[DFT (LDA)] MgSnO2 (space group Aem2, no. 39), neutral oxygen self-interstitial (O_i), 32-atom cell: calculated gap between the highest occupied and lowest unoccupied levels = 0.318 eV
[PBE0] In3Ga4PAs6 (space group R3m), neutral As vacancy (site 6 of 6), 42-atom cell (remark: doubtful): calculated gap between the highest occupied and lowest unoccupied levels = 0.000 eV, M_tot per cell = 0.500 μ_B, maximum spin magnetic moment on a single atom = 0.073 μ_B
[optPBE-vdW] In3GaN4 (space group R-3m, no. 166): calculated gap between the highest occupied and lowest unoccupied levels = 0.028 eV
[hybrid DFT (HSE06)] BaV3O8 (space group P21/m), Mn substituting for V (site 1 of 3), 1 in 12 (remark: doubtful: the cell's symmetry or starting geometry may have kept it from a lower structure): calculated gap between the highest occupied and lowest unoccupied levels = 0.542 eV
[vdW-DF2] SrSiO3 (space group Pm-3m), Rh substituting for Sr, 1 in 8: calculated gap between the highest occupied and lowest unoccupied levels = 0.718 eV
[r2SCAN+D4] In6GaAs6Sb (space group P1, no. 1): calculated gap between the highest occupied and lowest unoccupied levels = 0.000 eV
[mBJ] In4SnO8 (space group C2/m), neutral In vacancy (4-fold site), 26-atom cell: calculated gap between the highest occupied and lowest unoccupied levels = 2.914 eV
[ωB97X] Al4N3P (space group Cmc21, no. 36), neutral hydrogen at an interstitial site (H_i), 48-atom cell: calculated gap between the highest occupied and lowest unoccupied levels = 5.475 eV, M_tot per cell = 1 μ_B, maximum spin magnetic moment on a single atom = 0.246 μ_B